Calculated properties

When NiRh4Ir4 (I4/mmm) is calculated with DFT-PBEsol, the frequency of the lowest Γ-point optical mode (negative values denote imaginary frequencies) is 129.0 cm^-1.

We ran MACE-MPA-0 (machine-learned potential) on Sn4AgPd2 (R-3m) and found that its frequency of the lowest Γ-point optical mode (negative values denote imaginary frequencies) is 42.42 cm^-1.

When ZnRu6V5 (Cmmm) is calculated with DFT-PBEsol, the frequency of the lowest Γ-point optical mode (negative values denote imaginary frequencies) is 104.2 cm^-1.

We ran EAM (force field) on AgW6 (R-3) and found that its frequency of the lowest Γ-point optical mode (negative values denote imaginary frequencies) is 86.61 cm^-1.

We ran DFT-PBEsol on GaIrZr4 (I422) and found that its frequency of the lowest Γ-point optical mode (negative values denote imaginary frequencies) is 68.62 cm^-1.

We ran MACE-MPA-0 (machine-learned potential) on VTi3C2N2 (Cm) and found that its frequency of the lowest Γ-point optical mode (negative values denote imaginary frequencies) is 146.2 cm^-1.

When Ti4HfN4 (I4/m) is calculated with SevenNet-0 (machine-learned potential), the frequency of the lowest Γ-point optical mode (negative values denote imaginary frequencies) is 121.6 cm^-1.

When NiPd2Ge4 (R-3m) is calculated with PET-OMat-S (machine-learned potential), the frequency of the lowest Γ-point optical mode (negative values denote imaginary frequencies) is 56.09 cm^-1.